{"formula": "Ir4CuGa3", "sg": "I4/mmm", "xc": "r²SCAN", "volumetric mass density [g/cm3]": 15.96, "energy above the convex hull of competing phases [meV/atom]": 6, "atomisation energy per atom [eV per atom]": 5.46, "DOS at E_F [per eV per atom]": 0.29}
{"formula": "Gd2IrHg", "sg": "No. 225", "xc": "r2SCAN+rVV10", "volumetric mass density [g/cm3]": 13.00, "energy above the convex hull of competing phases [meV/atom]": 61, "atomisation energy per atom [eV per atom]": 4.82, "DOS at E_F [per eV per atom]": 0.58}
{"formula": "zircon-type PrCrO4", "xc": "r²SCAN", "volumetric mass density [g/cm3]": 4.86, "energy above the convex hull of competing phases [meV/atom]": -8}
{"formula": "antifluorite Mg2Ge", "sg": "Fm-3m", "xc": "r²SCAN", "volumetric mass density [g/cm3]": 3.12, "energy above the convex hull of competing phases [meV/atom]": -101, "atomisation energy per atom [eV per atom]": 2.79, "measured": "density 3.086 g/cm³"}
{"formula": "Mg3IrO6", "sg": "R-3", "xc": "r²SCAN", "volumetric mass density [g/cm3]": 5.54, "atomisation energy per atom [eV per atom]": 5.00}
{"formula": "Ba(O2)2", "sg": "C2/c", "xc": "r²SCAN", "volumetric mass density [g/cm3]": 4.63, "energy above the convex hull of competing phases [meV/atom]": 58, "atomisation energy per atom [eV per atom]": 3.89}
{"formula": "LiHoGe", "sg": "No. 189", "xc": "r²SCAN", "volumetric mass density [g/cm3]": 6.78, "energy above the convex hull of competing phases [meV/atom]": -87, "DOS at E_F [per eV per atom]": 0.04}
{"formula": "Fe3GaSi2", "sg": "No. 19", "xc": "r2SCAN+rVV10", "volumetric mass density [g/cm3]": 7.04, "energy above the convex hull of competing phases [meV/atom]": 65, "atomisation energy per atom [eV per atom]": 4.75, "DOS at E_F [per eV per atom]": 0.46}
{"formula": "CoGeAs", "sg": "No. 14", "xc": "r²SCAN", "volumetric mass density [g/cm3]": 7.58, "energy above the convex hull of competing phases [meV/atom]": 60, "atomisation energy per atom [eV per atom]": 3.94, "DOS at E_F [per eV per atom]": 0.31}
{"formula": "Tl2Hg3Te4", "sg": "C2/c", "xc": "r2SCAN+rVV10", "volumetric mass density [g/cm3]": 8.72, "energy above the convex hull of competing phases [meV/atom]": -18, "atomisation energy per atom [eV per atom]": 2.12}
{"formula": "Ni6AlSi", "sg": "No. 123", "xc": "r²SCAN", "volumetric mass density [g/cm3]": 7.92, "energy above the convex hull of competing phases [meV/atom]": -1, "atomisation energy per atom [eV per atom]": 4.95, "DOS at E_F [per eV per atom]": 0.66}
{"formula": "Mo5B6", "sg": "No. 65", "xc": "r²SCAN", "volumetric mass density [g/cm3]": 8.35, "energy above the convex hull of competing phases [meV/atom]": 41, "atomisation energy per atom [eV per atom]": 6.40, "DOS at E_F [per eV per atom]": 0.39}
{"formula": "alpha-GaPO4", "sg": "No. 152", "xc": "r²SCAN", "volumetric mass density [g/cm3]": 3.56, "energy above the convex hull of competing phases [meV/atom]": -60, "atomisation energy per atom [eV per atom]": 5.24, "measured": "density 3.57 g/cm³ (α-quartz homeotype, single crystal, 298 K)"}
{"formula": "La2FeGa10", "sg": "I4/mmm", "xc": "r²SCAN", "volumetric mass density [g/cm3]": 6.83, "energy above the convex hull of competing phases [meV/atom]": -3, "atomisation energy per atom [eV per atom]": 3.61, "DOS at E_F [per eV per atom]": 0.24}
{"formula": "Cs2CoSe2", "sg": "Ibam", "xc": "r²SCAN", "volumetric mass density [g/cm3]": 4.53, "energy above the convex hull of competing phases [meV/atom]": -47, "atomisation energy per atom [eV per atom]": 3.24}
{"formula": "Sc3TaH8", "sg": "I4/mmm", "xc": "r²SCAN", "volumetric mass density [g/cm3]": 5.27, "energy above the convex hull of competing phases [meV/atom]": -17, "atomisation energy per atom [eV per atom]": 3.86, "DOS at E_F [per eV per atom]": 0.11}
{"formula": "Mn5Co3", "sg": "No. 65", "xc": "r²SCAN", "volumetric mass density [g/cm3]": 7.66, "energy above the convex hull of competing phases [meV/atom]": 53, "atomisation energy per atom [eV per atom]": 3.95, "DOS at E_F [per eV per atom]": 0.25}
{"formula": "Ca2Mn2C3", "sg": "No. 12", "xc": "r²SCAN", "volumetric mass density [g/cm3]": 4.07, "energy above the convex hull of competing phases [meV/atom]": 109, "atomisation energy per atom [eV per atom]": 4.87, "DOS at E_F [per eV per atom]": 0.34}
{"formula": "Pr2Co3RuGe4", "sg": "P-4m2", "xc": "r²SCAN", "volumetric mass density [g/cm3]": 8.18, "energy above the convex hull of competing phases [meV/atom]": 11, "DOS at E_F [per eV per atom]": 0.51}
{"formula": "NaCuO2", "sg": "C2/m", "xc": "r²SCAN", "volumetric mass density [g/cm3]": 4.34, "energy above the convex hull of competing phases [meV/atom]": -83, "atomisation energy per atom [eV per atom]": 3.81}
{"formula": "Cd2Si2SbP3", "sg": "No. 5", "xc": "r²SCAN", "volumetric mass density [g/cm3]": 4.43, "energy above the convex hull of competing phases [meV/atom]": 52, "atomisation energy per atom [eV per atom]": 3.20}
{"formula": "Mo2C", "sg": "No. 162", "xc": "r²SCAN", "volumetric mass density [g/cm3]": 9.07, "energy above the convex hull of competing phases [meV/atom]": 19, "atomisation energy per atom [eV per atom]": 6.41, "DOS at E_F [per eV per atom]": 0.64, "measured": "Mo2C (β, P63/mmc): density 9.2 g/cm³ (theoretical density); Mo2C (β, hexagonal, P63/mmc): cohesive energy 7.18 eV per atom (atomization energy from thermochemical data at 298 K)"}
{"formula": "SrCa2MgSi2O8", "sg": "P-3", "xc": "r²SCAN", "volumetric mass density [g/cm3]": 3.73, "energy above the convex hull of competing phases [meV/atom]": 4, "atomisation energy per atom [eV per atom]": 6.10}
{"formula": "Y3Au4Zn2", "sg": "No. 38", "xc": "r²SCAN", "volumetric mass density [g/cm3]": 10.51, "energy above the convex hull of competing phases [meV/atom]": 9, "atomisation energy per atom [eV per atom]": 4.01, "DOS at E_F [per eV per atom]": 0.58}
{"formula": "SrCaMgP2", "sg": "No. 36", "xc": "r2SCAN+rVV10", "volumetric mass density [g/cm3]": 2.89, "energy above the convex hull of competing phases [meV/atom]": -20, "atomisation energy per atom [eV per atom]": 3.89}
{"formula": "LiHf2H6", "sg": "No. 139", "xc": "r²SCAN", "volumetric mass density [g/cm3]": 8.03, "energy above the convex hull of competing phases [meV/atom]": -3, "atomisation energy per atom [eV per atom]": 3.65, "DOS at E_F [per eV per atom]": 0.10}
{"formula": "Cu3Al", "sg": "No. 59", "xc": "r²SCAN", "volumetric mass density [g/cm3]": 7.52, "energy above the convex hull of competing phases [meV/atom]": -2, "atomisation energy per atom [eV per atom]": 4.02, "DOS at E_F [per eV per atom]": 0.32}
{"formula": "TaMoCo6", "sg": "No. 187", "xc": "r²SCAN", "volumetric mass density [g/cm3]": 11.12, "energy above the convex hull of competing phases [meV/atom]": 73, "atomisation energy per atom [eV per atom]": 5.23, "DOS at E_F [per eV per atom]": 0.57}
{"formula": "Pt2Si3", "sg": "C2/c", "case": "no spin", "xc": "r²SCAN", "volumetric mass density [g/cm3]": 9.86, "atomisation energy per atom [eV per atom]": 5.61, "DOS at E_F [per eV per atom]": 0.229}
{"formula": "NbMnSi", "sg": "No. 189", "xc": "revTPSS", "volumetric mass density [g/cm3]": 7.12, "DOS at E_F [per eV per atom]": 0.53}
{"formula": "MnFeSiO4", "sg": "Pnma", "xc": "r2SCAN+U", "volumetric mass density [g/cm3]": 4.27, "energy above the convex hull of competing phases [meV/atom]": 8, "measured": "density 4.249 g/cm³ (olivine, 298 K, X-ray diffraction)"}
{"formula": "Hf2CoCuGe2", "sg": "No. 26", "case": "no spin", "xc": "r²SCAN", "volumetric mass density [g/cm3]": 11.28, "atomisation energy per atom [eV per atom]": 5.42, "DOS at E_F [per eV per atom]": 0.137}